DFT results

DFT-r2SCAN predicts that tetragonal La4N5Nb [I4] has a wavelength (dip in reflectance) of 640 nm and a reflectance (dip in reflectance) of 12 %. DFT-HSE06 gives MgIn2Br3Cl [Immm] a calculated band gap of 3.3 eV. DFT-r2SCAN predicts that hexagonal AuSrZn [P-6m2] has a resistivity times mean free path along worst axis of 20.0 ×10⁻¹⁶ Ω m². DFT-r2SCAN predicts that Sc3Co3Zn8 [Immm] has a mean Bader charge (Sc) of 1.55 e, a mean Bader charge (Co) of -0.36 e and a mean Bader charge (Zn) of -0.45 e. DFT-r2SCAN predicts that orthorhombic IrRuV2 [Cmcm] has a volume of 14 Å³/atom. r²SCAN+U gives monoclinic KCr(C2O4)2·2H2O [C2/m] a hole mass (along b) of 4.2 m_e, a hole mass (along [10−1]) of 7.0 m_e and a hole mass (at 24° from [101]) of 27 m_e. DFT-r2SCAN gives monoclinic AlP2S7Tl [C2] a formation energy of -0.6 eV/atom. DFT-r2SCAN predicts that orthorhombic Ag2La3Ni2Si4 [Immm] has a volume of 20 Å³/atom. DFT-HSE06 gives tetragonal F4O2RbTc [P-421m] a calculated least direct gap of 4.25 eV and a calculated band gap with spin-orbit coupling of 4.22 eV. r²SCAN+U gives monoclinic Br5LiRbU [C2/c] a mean Bader basin volume (Rb) of 30.9 Å³, a mean Bader basin volume (Li) of 4.0 Å³, a mean Bader basin volume (U) of 22.9 Å³ and a mean Bader basin volume (Br) of 45.6 Å³. DFT-r2SCAN gives rhombohedral CoHf2Mn3 [R-3m] a site moments (Hf) of -0.70 μB, a site moments (Mn) of 3.03 μB and a site moments (Co) of 1.43 μB. DFT-r2SCAN predicts that tetragonal NS3Y4 [I4/mmm] has a unscreened plasma energy of free electrons of 5.28 eV, a least unscreened plasma energy over polarisations of 4.02 eV, a lowest plasmon of 2.52 eV, a width of clear window above plasmon of 0.52 eV, a plasmonic quality −ε1/ε2 at 633 nm of 2.7 and a sunlight absorbed by an opaque piece of 32 %. DFT-r2SCAN predicts that monoclinic AgCuO6P2 [C2/c] has a nearest neighbours (P–O) of 1.49 Å, a nearest neighbours (Cu–O) of 1.88 Å and a nearest neighbours (Ag–O) of 2.30 Å. DFT-r2SCAN gives monoclinic N3S3Sc2Zr4 [C2/c] a formation energy of -1.9 eV/atom. DFT-r2SCAN gives tetragonal FLiNb2O6Yb [I-4m2] an interband ε2 (3 eV) of 0.17 and an interband ε2 (5 eV) of 1.7. DFT-r2SCAN gives HfTi3As4 [P3m1] a volume of 18 Å³/atom. r²SCAN+rVV10 gives monoclinic SiBCNH3Cl5 [P21/m] a mean Bader charge (Si) of 3.06 e, a mean Bader charge (B) of 2.17 e, a mean Bader charge (C) of 0.29 e, a mean Bader charge (N) of -1.96 e, a mean Bader charge (H) of 0.06 e and a mean Bader charge (Cl) of -0.75 e. r²SCAN shifted to the HSE06 gap predicts that SrAlH5 [Pbcm] has an onset of direct absorption at 1 per μm of 4.63 eV, a calculated onset above band gap of 0.78 eV, an onset of direct absorption at 10 per μm of 5.04 eV, a direct absorption at 589 nm of 0.00 per μm and an efficiency of an ideal solar cell 0.5 μm thick by direct absorption of 0.0 %. r²SCAN+rVV10 predicts that Hg2NbCl5 [I4mm] has a states at the Fermi level per eV per atom of its element (Hg 5d) of 0.004, a states at the Fermi level per eV per atom of its element (Nb 4d) of 1.00 and a states at the Fermi level per eV per atom of its element (Cl 3p) of 0.095. r²SCAN+U predicts that monoclinic LaO12Ti4Y3 [Pm] has an electrons per atom (filled shells, Ti 3d) of 2.1, a band centre from the valence band top (filled shells, Ti 3d) of -3.63 eV, an electrons per atom (filled shells, O 2p) of 5.0 and a band centre from the valence band top (filled shells, O 2p) of -4.93 eV. DFT-r2SCAN predicts that rhombohedral Fe8TaZr3 [R3m] has an electrons per atom (filled shells, Zr 4d) of 3.2, a band centre from the Fermi level (filled shells, Zr 4d) of -2.45 eV, an electrons per atom (filled shells, Ta 5d) of 4.0, a band centre from the Fermi level (filled shells, Ta 5d) of -2.55 eV, an electrons per atom (filled shells, Fe 3d) of 6.7 and a band centre from the Fermi level (filled shells, Fe 3d) of -2.64 eV. DFT-r2SCAN predicts that TaW2 [I4/mmm] has a formation energy of -0.1 eV/atom. DFT-r2SCAN predicts that Rb3AcBi2O6 [P-3m1] has a formation energy of -1.9 eV/atom. DFT-r2SCAN predicts that orthorhombic Ba2Ir3Sn5 [Ibam] has a field gradient Vzz (Ba) of 2.93 ×10²¹ V/m², a field gradient's asymmetry (Ba) of 0.31, a quadrupole coupling size (Ba) of 16.7 MHz and a highest NQR line (Ba) of 8.50 MHz.